Calculated properties

| Compound | System | Theory | Remark | Result |
|---|---|---|---|---|
| the reaction CH3NH2* → CH3NH* + H* on Al/Cu-terminated η2-CuAl(001) (axes b < c < a) | - | r2SCAN+rVV10//rev-vdW-DF2 | not checked against measurements | reaction energy (each species adsorbed separately) -0.06 eV |
| (2×1) Si(100) with one fluorine atom chemisorbed on each atom of the surface dimers | etch step (*Si)2(*SiF)SiF + F(g) → (*Si)2SiF2 + *SiF• (F• breaking the Si-Si dimer bond; biaxially strained by -2%), 1.14 nm² surface cell | rev-vdW-DF2//r2SCAN+rVV10 | not checked against measurements | reaction energy (from the separated reactants to the product) -4.06 eV |
| CH<sub>4</sub>* decomposition into CH<sub>3</sub>* and H* on iridium (211) precovered with 8.2 CH<sub>3</sub> nm⁻² | surface cell area 1.09 nm² | RPBE//rev-vdW-DF2 | not checked against measurements | reaction energy (each species adsorbed separately) 1.62 eV |
| α-cristobalite SiO2(101) with 4.9 single silanols per nm² | reaction O-H* + Ni(dmap)2 → O-Ni(dmap)* + Hdmap (first ligand exchange; dmap = 1-dimethylamino-2-propoxo), 1.63 nm² cell | rev-vdW-DF2//r2SCAN+rVV10 | not checked against measurements; its electronic state is in doubt | reaction energy (from the separated reactants to the separated products, at the best site found) 0.22 eV |
| TiSi<sub>2</sub>(131) surface step CH<sub>3</sub>OH(ad) → CH<sub>2</sub>OH(ad) + H(ad) (Strukturbericht C54, Si/Ti-terminated, cell edges a < b < c) | - | r2SCAN+rVV10//rev-vdW-DF2 | not checked against measurements | reaction energy (each species adsorbed separately) 0.37 eV |
| β-Si<sub>3</sub>N<sub>4</sub>(0001) functionalized with 6.0 NH<sub>2</sub> and 6.0 NH per square nanometer | reaction N-SiH2(NEt2)* + NH2 → N-SiH2(NEtCHMe)* + NH3 (hydrogen abstraction by a radical; following N-H* + SiH2(NEt2)2 → N-SiH2(NEt2)* + HNEt2; the grafted Si is bonded to one NH of the surface), 1.50 nm² supercell | HSE06-D3(BJ)//r2SCAN+rVV10 with a CCSD(T) cluster correction | not checked against measurements | reaction energy (from the separated reactants to the separated products) -0.69 eV; reaction energy (from the separated reactants to the adsorbed products, before desorption) -0.83 eV; desorption energy of the gaseous product 0.13 eV |
| the reaction SiH2SiH2* → 2 SiH2* on Si-terminated Mo3Si(110) precovered with 5.9 O per nm² | 1.35 nm² cell | r2SCAN+rVV10//rev-vdW-DF2 | not checked against measurements; an adsorbate has partly split; the layer rearranges into a higher form than its reference, and a lower one may exist | reaction energy (each species adsorbed separately) -0.28 eV |
| clean AlN(10-10) surface | etch step *NH2 + *NH → *N + NH3(g) (NH3 forming from NH2 and a neighbouring NH; once the site has reacted with 3 HBr), 0.93 nm² surface cell | RPBE//r2SCAN+rVV10 | not checked against measurements; other bonds change too; the initial surface may have a lower form | reaction energy (to the separated products, at the best site found) 3.26 eV |
| surface decomposition of MoO<sub>2</sub>* to MoO* + O* on the Si termination of Mo<sub>5</sub>Si<sub>3</sub>(110) | - | r2SCAN+rVV10//rev-vdW-DF2 | this method puts whole depositions too far uphill | reaction energy (each species adsorbed separately) -0.25 eV |
| the reaction Hf(N(CH3)2)2CpN* → Hf(N(CH3)2)CpN* + N(CH3)2* on Hf/N-terminated HfN(100) | - | RPBE//rev-vdW-DF2 | this method puts whole depositions too far uphill | reaction energy (each species adsorbed separately) -0.57 eV |
| surface reaction PtHF<sub>5</sub>(ads) + H(ads) → PtF<sub>5</sub>(ads) + H<sub>2</sub>(ads) on Pt(111) | - | optB88-vdW//rev-vdW-DF2 | this method puts whole depositions too far uphill | reaction energy (each species adsorbed separately) 0.58 eV |
| clean GaAs(110) surface | etch step *AsH2 + *AsH → *As + AsH3(g) (AsH3 forming from AsH2 and a neighbouring AsH; once the site has reacted with 3 HBr), 1.35 nm² surface cell | RPBE//r2SCAN+rVV10 | not checked against measurements; other bonds change too; the initial surface may have a lower form | reaction energy (to the separated products, at the best site found) 0.28 eV |
| NH<sub>3</sub>* → NH<sub>2</sub>* + H* on Mo(321) already carrying 3.0 × 10¹⁴ (CH<sub>3</sub>)<sub>3</sub>CN/cm² | surface cell area 1.67 nm² | r2SCAN+rVV10//rev-vdW-DF2 | not checked against measurements; the layer rearranges into a lower form than its reference; the layer has a lower arrangement that the search missed; the search may have missed a lower arrangement of the layer | reaction energy (each species adsorbed separately) -1.57 eV |
| amorphous phase of La<sub>2</sub>O<sub>3</sub> | reaction La-O + HCl → La-Cl + H-O of one molecule with one La-O bond, one scissile bond of 2.33 Å selected for a low-lying transition state, with 5 O around the target La and 3 La around the leaving O, whose other bonds are at 104° and 141° to it | rev-vdW-DF2 on r2SCAN+rVV10 geometries | the same calculation in r2SCAN+rVV10 missed its lab check on reaction energies; a learned potential made the glass; other bonds change too; the search is unsure in glasses with a metal; the molecule falls apart with no barrier; the attacked bond doesn't fully break | reaction energy (from the free gas and the empty glass, negative if favourable) -2.57 eV |
| amorphous phase of TeO<sub>2</sub> | reaction Te-O + H2O → Te-OH + H-O of one molecule with one Te-O bond, lowest identified by screening such bonds | rev-vdW-DF2 on r2SCAN+rVV10 geometries | the same calculation in r2SCAN+rVV10 missed its lab check on reaction energies; a learned potential made the glass; the attacked bond doesn't fully break | reaction energy (from the free gas and the empty glass, negative if favourable) -0.47 eV |
| hydroxylated m-HfO<sub>2</sub>(-111) (2.3 terminal OH nm⁻², 2.3 bridging OH nm⁻²) | reaction O-H* + GaMe3 → O-GaMe2* + CH4 (first ligand exchange), 1.31 nm² supercell | rev-vdW-DF2//r2SCAN+rVV10 | not checked against measurements | reaction energy (from the separated reactants to the separated products, at the best site found) -1.99 eV |